We ran AM05+SOC on Ba2SrSc in F-43m and found that its electronic density of states near the Fermi level (within about 0.2 eV) is 1.524 states/eV per atom and its mean Fermi speed is 1.758 10⁵ m/s. We ran MS-PBEl on Au1 Ga2 La1 in R-3m, no. 166 ((0001) in-plane biaxial strain of +1.5%) and found that its electronic density of states near the Fermi level (within about 0.2 eV) is 0.436 states/eV per atom, its mean Fermi speed is 5.831 10⁵ m/s, its strain energy Es is 3.522 meV atom⁻¹ and its average in-plane stress (σxx + σyy)/2 (tensile > 0) is 2.098 GPa. We ran HSE06 hybrid DFT on Au2 Cu1 Si1 Te4 in I-4, no. 82 and found that its electronic density of states near the Fermi level (within about 0.2 eV) is 0.507 states/eV per atom. When HfZrTi2N4 in Pmmm is calculated with MS1, the electronic density of states near the Fermi level (within about 0.2 eV) is 0.397 states/eV per atom. When Mo1 Pd4 in R-3m, no. 166 is calculated with rSCAN, the electronic density of states near the Fermi level (within about 0.2 eV) is 1.263 states/eV per atom. When Al1 Cu1 Pt2 in Pmmm, no. 47 is calculated with DFT-LDA, the electronic density of states near the Fermi level (within about 0.2 eV) is 0.235 states/eV per atom and the mean Fermi speed is 8.554 10⁵ m/s. When Si1 Zn3 in P6_3/mmc, no. 194 is calculated with r2SCAN-L (remark: doubtful: it relaxed to a cell whose proportions differ from the given one's by over 8%), the electronic density of states near the Fermi level (within about 0.2 eV) is 0.359 states/eV per atom. We ran optB88-vdW on L10 AuCu in P4/mmm (-2.4% uniaxial strain along [001]) and found that its electronic density of states near the Fermi level (within about 0.2 eV) is 0.311 states/eV per atom. We ran DFT (PBEsol) on Al3 Ge1 Ru4 in P4/mmm, no. 123 (constrained to the Fe4Al3Ge lattice) and found that its electronic density of states near the Fermi level (within about 0.2 eV) is 0.555 states/eV per atom. We ran rMS-RPBEl on Au1 Cu1 Hf1 Zn1 in F-43m, no. 216 and found that its electronic density of states near the Fermi level (within about 0.2 eV) is 0.352 states/eV per atom and its mean Fermi speed is 6.090 10⁵ m/s. When Ag5 Ca1 in F-43m, no. 216 is calculated with vdW-DF-cx, the electronic density of states near the Fermi level (within about 0.2 eV) is 0.433 states/eV per atom. When TaMoW2 in Fm-3m (on the lattice of TaNbW2) is calculated with HSE06 hybrid DFT, the electronic density of states near the Fermi level (within about 0.2 eV) is 0.316 states/eV per atom. We ran DFT (PBEsol) on Sc2AsTe in P63/mmc (-3% biaxial strain in the (0001) plane) and found that its electronic density of states near the Fermi level (within about 0.2 eV) is 0.503 states/eV per atom, its strain energy Es is 17.00 meV atom⁻¹ and its average in-plane stress (σxx + σyy)/2 (tensile > 0) is -4.299 GPa. We ran LDA (VWN) on TaCo3 in I4/mmm and found that its electronic density of states near the Fermi level (within about 0.2 eV) is 1.159 states/eV per atom, its mean Fermi speed is 2.313 10⁵ m/s, its degree of spin polarisation around EF is -33.81 % and its largest atomic spin magnetic moment is 0.827 μB. We ran HSE06 hybrid DFT on Ir2 Zn1 Zr1 in Fm-3m, no. 225 and found that its electronic density of states near the Fermi level (within about 0.2 eV) is 0.056 states/eV per atom. When ordered Zr0.5Ti1.5OS in P3m1, no. 156 is calculated with DFT (PBEsol), the electronic density of states near the Fermi level (within about 0.2 eV) is 0.673 states/eV per atom, the Hill shear modulus is 78.60 GPa, the Young's modulus (Voigt–Reuss–Hill average) is 206.0 GPa, the C11 is 251.5 GPa, the C12 is 113.0 GPa and the C13 is 161.4 GPa.